DFT results

## PbTl₂Cs₂ in #15
DFT (r2SCAN) results
bulk modulus B: 12 GPa

## InSc₂Au₂AgO₆ in #12
hybrid DFT (HSE06) results
calculated direct band gap: 2.47 eV

## SnSc₂O₅ in #58
DFT (r2SCAN) results
E_f: -2.94 eV per atom

## Mg9Ge2S8 in R3m
DFT (r2SCAN) results
E_f: -1.37 eV per atom

## Li2CoN in P-3m1
hybrid DFT (HSE06) results
calculated Eg: 0.78 eV

## HgBa₂Na₂Po₂Te in #166
r2SCAN+rVV10 results
shear modulus: 16 GPa
modulus of elasticity: 39 GPa

## In₃SbSe₃ in #6, (111) face
r2SCAN+rVV10 results
specific surface energy: 0.34 J m-2

## Sr₁₂Na₄K₂O₁₅ in #164
vdW-DF-cx results
E_f: -2.42 eV per atom

## NdY2Ta3O12 in C2/c
r2SCAN, of the electrons alone, at long wavelengths results
linear birefringence: 0.116
refr. index: 2.073

## Th₃Y₂N₆ in #12
DFT (r2SCAN) results
cell volume per atom: 17.9 Å³ per atom

## Ga₂MgTe₄ in #82, (211) face
r2SCAN+rVV10 results
specific surface energy: 0.52 J m-2

## Co₃GdBaB₃F in #129
DFT (r2SCAN) results
remark: the magnetic order is undecided
magnetization M: 0.79 μ_B/atom

## Sn₃SiO₁₂P₂ in #1
DFT (r2SCAN) results
cell volume per atom: 13.6 Å³ per atom

## CdMgRb₂F₆ in #123
DFT (r2SCAN) results
magnetization M: 0.00 μ_B/atom

## HgW₅Ta₂Ti in #63
DFT (r2SCAN) results
mass density: 16.48 g/cc
signed distance to the hull of all other phases (positive above): 38 meV atom⁻¹
cohesive energy of the solid: 6.84 eV per atom
total density of states (TDOS) at EF: 0.52 per eV per atom

## IrRh₅Se₈ in #10
DFT (r2SCAN) results
signed distance to the hull of all other phases (positive above): 19 meV atom⁻¹
total density of states (TDOS) at EF: 0.27 per eV per atom

## Ni3Al4O9 in Cm
DFT (r2SCAN) results
shear modulus: 105 GPa
modulus of elasticity: 269 GPa

## ZrBeN₂ in #156, (112̄0) face
DFT (r2SCAN) results
specific surface energy: 1.38 J m-2

## AlMoSi in #5, (111) face
DFT (r2SCAN) results
specific surface energy: 2.22 J m-2

## VW12Pb in I4/mmm
DFT (r2SCAN) results
mass density: 17.57 g/cc
signed distance to the hull of all other phases (positive above): 98 meV atom⁻¹
cohesive energy of the solid: 7.30 eV per atom
total density of states (TDOS) at EF: 0.48 per eV per atom

## Bi₄Ti₃Cs in #166
r2SCAN+rVV10 results
bulk modulus B: 39 GPa

## Al₂Cd₁₅Ca₂Si₆O₃₂ in #2
DFT (r2SCAN) results
cell volume per atom: 13.3 Å³ per atom

## Sc₃YO₆ in #206
r2SCAN (on a learned potential's structures, which DFT didn't relax again where its forces were small, with any size correction from that potential's own relaxations) results
interstitial Cu migration barrier along the lowest-energy path: 0.75 eV

## CsSiBr₃ in #160
HSE06+D3 results
cell volume per atom: 33.6 Å³ per atom